Simulation summary

Formula & System & Functional & Remark & Reaction energy of the ligand's uptake [eV] \\
\hline
F-covered monoclinic ZrO₂(1̄11), 18.0 F atoms/nm² & reaction ZrH3* + F* + SiH4(g) → ZrH4* + SiH3F(g) at a top Zr atom (originally bonded to already come out onto the surface, 6.4 Å from its site, and has 6 F), in a rebuilt form of the surface, 1.33 nm² cell & rev-vdW-DF2//r²SCAN+rVV10 & not checked against measurements; includes a rearrangement of the surface; the surface has many rebuilt forms, and lower ones may exist; the surface is metastable, as it has a lower form & 0.99 \\
pristine wurtzite ZnO(101̄0) & reaction ZnCl2* + pyridine(g) → ZnCl2(py)* (py = pyridine) at a top Zn atom (originally bonded to 3 O), 1.34 nm² cell & RPBE//r²SCAN+rVV10 & not checked against measurements; a state may be metastable & -0.30 \\
InF₃(011̄2) & reaction In(NMe2)* + F* + Ga(NMe2)3(g) → In(NMe2)2* + GaF(NMe2)2(g) at a top In atom (originally bonded to 6 F), 1.17 nm² cell & RPBE//r²SCAN+rVV10 & not checked against measurements & 0.67 \\
fivefold-coordinated site on the α-AlF₃ (011̄2) surface & reaction Al(acac)* + F* + Sn(acac)2(g) → Al(acac)2* + SnF(acac)(g) at a top Al atom (originally bonded to 5 F), 1.92 nm² cell & r²SCAN+rVV10 & not checked against measurements; a state may be metastable & 0.10 \\
amorphous Al2O3 with 7.2 F per nm² & reaction Al(C2H5)2* + F* + Zn(C2H5)2(g) → Al(C2H5)3* + ZnF(C2H5)(g) at a top Al atom (originally bonded to 2 O and 2 F), 1.11 nm² cell & HSE06-D3(BJ)//r²SCAN+rVV10 & not checked against measurements; a state may be metastable; one patch of a glass that a learned potential made; the surface is metastable, as it has a lower form & 2.17 \\
amorphous HfO2 with 6.7 F per nm² & reaction HfBr2* + F* + HBr(g) → HfBr3* + HF(g) at a top Hf atom (originally bonded to 5 F and 1 O), 1.19 nm² cell & r²SCAN+rVV10 & not checked against measurements; a state may be metastable; one patch of a glass that a learned potential made; the surface is metastable, as it has a lower form & 0.30 \\
a-HfF₄ & reaction Hf(hfac)* + F* + Hhfac(g) → Hf(hfac)2* + HF(g) at a top Hf atom (originally bonded to 6 F), 1.39 nm² cell & rev-vdW-DF2//r²SCAN+rVV10 & not checked against measurements; a state may be metastable; one site of one small amorphous model & 0.07 \\
SnF₄(001) & reaction Sn* + F* + Hacac(g) → Sn(acac)* + HF(g) at a top Sn atom (originally bonded to 6 F), 1.65 nm² cell & r²SCAN+rVV10 & not checked against measurements & -0.60 \\
MgF₂(110) & reaction MgCl* + F* + SiCl4(g) → MgCl2* + SiFCl3(g) at a top Mg atom (originally bonded to 5 F), 1.58 nm² cell & ωB97M-V//r²SCAN+rVV10 & not checked against measurements; a state may be metastable & -0.30 \\
HfF₄(100) & reaction Hf(NMe2)2* + F* + HNMe2(g) → Hf(NMe2)3* + HF(g) at a top Hf atom (originally bonded to 6 F), 1.52 nm² cell & ωB97M-V//r²SCAN+rVV10 & not checked against measurements; a state may be metastable & 2.03 \\
bare bixbyite-type In₂O₃(111) & reaction InCl3(THF)* + THF(g) → InCl3(THF)2* at a top In atom (originally bonded to 5 O), 1.78 nm² cell & r²SCAN+rVV10 & not checked against measurements; a state may be metastable & -0.63 \\
LaF3(0001) & reaction LaH* + F* + SiH4(g) → LaH2* + SiH3F(g) at a top La atom (originally bonded to 9 F), 1.33 nm² cell & r²SCAN+rVV10 & not checked against measurements & 1.32 \\